At the r2SCAN level, a (001) slab of W₁₇GaP₂ (P4/mmm) shows a surface energy of 0.14 J/m2.